First-principles data

When Cu replacing Si (Cu$_{\mathrm{Si}}$) in quartz (silica) (#154) (charge -2, spin 1/2, about C2 symmetry, nucleus: O with 1 Si at 1.55 Å and 1 Cu at 1.87 Å, 1.87 Å from the atom with the most spin, mean of 2 alike) is calculated with HSE06, the spin-up minus spin-down p occupation in the atom's PAW sphere is 0.035 electrons.

We ran HSE06 on Au on Hf's site in monoclinic HfO2 (P21/c) (charge 0, spin 1/2, about C1 symmetry, nucleus: O with 3 Hf at 2.07 to 2.15 Å, 2.7 Å from the atom with the most spin) (remark: this charge is never the stable one) and found that its spin-up minus spin-down p occupation in the atom's PAW sphere is 0.018 electrons.